H-covered Si(001)-2×1, strained by +3.0% in its plane, neutral Ge atom on Si's site, 2.51 nm² cell | r2SCAN+rVV10 | average Ge–host bond length in the topmost atomic layer: 2.44 Å | average bond distance ⟨r⟩ to the surrounding host atoms for Ge in the second atomic plane: 2.43 Å | mean length of the Ge atom's bonds to the host (in the third atomic layer (between the dimer rows)): 2.46 Å | mean length of the Ge atom's bonds to the host (in the third atomic layer (under a dimer row)): 2.41 Å | mean length of the Ge atom's bonds to the host (in the fourth atomic layer (between the dimer rows)): 2.44 Å | mean length of the Ge atom's bonds to the host (in the fourth atomic layer (under a dimer row)): 2.40 Å
clean Si(001)-2×1 terminated by a monolayer of Sb, neutral Ge atom on Si's site, 2.36 nm² cell | r2SCAN+rVV10 (remark: includes a rearrangement of the surface) | mean length of the Ge atom's bonds to the host (in the third atomic layer (under a dimer row)): 2.37 Å